Calculated properties

We ran r2SCAN+D3(BJ) on BBr₃ (tribromoborane) in P6₃/m, No. 176 (at a pressure of 8 GPa) and found that its Hill-averaged shear modulus GH is 24.16 GPa, its Hill-averaged Young's modulus is 62.37 GPa, its elastic constant C11 is 100.0 GPa, its elastic constant C12 is 31.11 GPa and its elastic constant C13 is 27.85 GPa.

We ran SevenNet-0 (machine-learned potential) on Ga₅Cu₂Ba in Immm, No. 71 and found that its enthalpy of formation is -0.30 eV/atom.